DFT results

formula; case; method; result
O-deficient orthorhombic Pca2_1 Hf0.5Zr0.5O2 with uncompensated vacancies on 1.56% of the O sites; coherent with the (111) plane of the polar phase at +2% biaxial strain, in its own most stable orientation, one SQS supercell (Hf16Zr16O63); r2SCAN+rVV10; "effective coordination number around Hf 6.7; d_mean(Hf), bond length 2.143 angstrom; effective coordination number around Zr 6.4; d_mean(Zr), bond length 2.152 angstrom; effective coordination number around O 3.4; d_mean(O), bond length 2.147 angstrom"
ferroelectric orthorhombic HfO2 (space group Pca21) with 6.25% of the anion sites occupied by S; Hf32O60S4 periodic cell, no epitaxial constraint, relaxed lattice; r2SCAN+rVV10; "effective coordination number around Hf 6.5; d_mean(Hf), bond length 2.146 angstrom; effective coordination number around O 3.4; d_mean(O), bond length 2.139 angstrom; effective coordination number around S 3.5; d_mean(S), bond length 2.512 angstrom"